Computed values

## Ir3PtSn8 (space group Pm-3m, no. 221)
MS1 results
volume: 21.3 Å³ per atom

## BaSnF6 (space group Fm-3m)
PBEsol results
static dielectric constant: 4.9

## SbPO2F6 (space group P-1, no. 2)
HSE06+D3(BJ) results
formation energy: -2.38 eV per atom

## CoNi5 (space group P4/mmm, no. 123), -0.8% [110] uniaxial strain
HSE03 results
calculated band gap: 0.00 eV

## AgBC4P3N (space group R3m, no. 160)
PET-OMAD-S (machine-learned potential) results
volume: 24.8 Å³ per atom

## rutile hafnium oxide (space group P42/mnm, no. 136)
LDA results
calculated band gap: 3.83 eV
experiment: HfO2 (monoclinic, P21/c): band gap 5.7 eV

## CsNa2LaCl6 (space group R3)
PET-OMAD-S (machine-learned potential) results
lowest optical phonon at the zone centre (negative if imaginary): 39.44 cm⁻¹

## ordered Al0.5In0.5Sc (space group Cmcm, no. 63)
HSEsol results
volume: 20.2 Å³ per atom

## beta-molybdenum monoboride
PBEsol+DMFT results
largest lasting moment of a d shell in the paramagnet: 0.076 μB
largest instantaneous moment of a d shell: 1.718 μB
mass enhancement of the quasiparticles: 1.087

## RhAgCu4 (space group P4/mmm, no. 123)
HSE06 results
volume: 13.2 Å³ per atom

## SnNI (space group P4/nmm, no. 129)
vdW-DF2 results
remark: without LO-TO splitting
highest zone-center phonon: 521 cm⁻¹

## tetragonal potassium azide (space group I4/mcm, no. 140), uniaxially strained by -3% along [100], zero transverse strain
PBEsol results
lowest optical phonon at the zone centre (negative if imaginary): 100.5 cm⁻¹
mean electronic relative permittivity: 2.649
long-wavelength refractive index (mean over directions): 1.627
experiment: unstrained KN3 (I4/mcm): electronic permittivity 2.3